Calculated properties

At the r²SCAN level, the calcium chloride CaCl2 (space group Fm-3m) shows a cell length a of 6.702 Å, a ρ of 2.449 g/cm^3, a nearest-neighbor distance averaged over all atoms of 2.902 Å and a mean bond length at the Ca site for 8-fold coordination of 2.902 Å. As measured, CaCl2 (hydrophilite, Pnnm) has a density of 2.152 g/cm³ (288 K).
At the r²SCAN level, Ag4Zn2Si2Se3S5 (space group P1) (+3% [100] uniaxial strain) shows a cell length a of 6.698 Å, a lattice constant b of 6.677 Å, a c-axis lattice parameter of 7.974 Å, a ρ of 4.730 g/cm^3, a nearest-neighbor distance averaged over all atoms of 2.297 Å and a shortest Ag nearest-neighbour distance of 2.531 Å.
At the r²SCAN level, the Mg-Rh-Pd-Au compound Mg4RhPd2Au (space group R-3m) (-2% [0001] uniaxial strain) shows a cell length a of 4.491 Å, a c-axis lattice parameter of 21.48 Å, a ρ of 8.099 g/cm^3, a nearest-neighbor distance averaged over all atoms of 2.646 Å, a shortest Rh nearest-neighbour distance of 2.622 Å and a d_max from Rh to its first coordination shell of 2.724 Å.
According to r²SCAN, the Fe-Ga compound Fe5Ga (space group C2/m) has a cell length a of 8.595 Å, a lattice constant b of 4.076 Å, a c-axis lattice parameter of 5.017 Å, a ρ of 8.081 g/cm^3, a nearest-neighbor distance averaged over all atoms of 2.459 Å and a β (conventional cell) of 125.3 °.
According to HSE06, Ca2Cu4Te3Se (space group Cm) (external pressure of 3 GPa) has a cell length a of 15.90 Å, a lattice constant b of 4.255 Å, a c-axis lattice parameter of 7.368 Å, a ρ of 5.999 g/cm^3, a nearest-neighbor distance averaged over all atoms of 2.618 Å and a shortest Cu nearest-neighbour distance of 2.470 Å.
At the r²SCAN level, SrMg2P2O8 (space group P-3) shows a cell length a of 5.231 Å, a c-axis lattice parameter of 7.830 Å, a ρ of 2.919 g/cm^3 and a nearest-neighbor distance averaged over all atoms of 1.664 Å.
According to r²SCAN, MgLaCu2 (space group P63/mmc) has a cell length a of 4.538 Å, a c-axis lattice parameter of 9.385 Å, a ρ of 5.760 g/cm^3 and a nearest-neighbor distance averaged over all atoms of 2.730 Å. As measured, it has a = 4.67, c = 8.873 Å (ZrPt2Al type).
According to r²SCAN, the Au-Ag compound Au5Ag (space group P2/m) has a cell length a of 4.142 Å, a lattice constant b of 4.145 Å, a c-axis lattice parameter of 6.442 Å, a ρ of 17.29 g/cm^3, a nearest-neighbor distance averaged over all atoms of 2.892 Å and a mean bond length at the Ag site for 12-fold coordination of 2.910 Å.
At the r²SCAN level, Ba4Se3Te (space group I4/mmm) shows a cell length a of 6.767 Å, a c-axis lattice parameter of 13.49 Å, a ρ of 4.911 g/cm^3, a nearest-neighbor distance averaged over all atoms of 3.332 Å, a shortest Ba nearest-neighbour distance of 3.261 Å and a d_max from Ba to its first coordination shell of 3.486 Å.
According to r²SCAN, the Ti-Nb-Ni-Pd compound Ti6Nb3NiPd2 (space group Cmmm) has a cell length a of 4.479 Å, a lattice constant b of 13.43 Å, a c-axis lattice parameter of 6.401 Å, a ρ of 7.221 g/cm^3, a nearest-neighbor distance averaged over all atoms of 2.721 Å and a shortest Ni nearest-neighbour distance of 2.696 Å.
At the r²SCAN level, rutile PbO2 (ε_biax = +1.5% in the (110) plane) shows a cell length a of 5.008 Å, a c-axis lattice parameter of 3.456 Å, a ρ of 9.168 g/cm^3, a nearest-neighbor distance averaged over all atoms of 2.178 Å, a shortest O nearest-neighbour distance of 2.160 Å and a d_max from O to its first coordination shell of 2.210 Å. As measured, unstrained PbO2 (C4 (rutile) type, P42/mnm) has a = 4.96, c = 3.39 Å. As measured, unstrained PbO2 (P42/mnm) has a density of 9640 kg/m³ (298 K).
At the r²SCAN level, K3RbGe2As4 (space group Cm) (-2% [100] uniaxial strain) shows a cell length a of 14.96 Å, a lattice constant b of 6.584 Å, a c-axis lattice parameter of 7.117 Å, a ρ of 3.433 g/cm^3, a nearest-neighbor distance averaged over all atoms of 2.841 Å and a shortest Rb nearest-neighbour distance of 3.457 Å.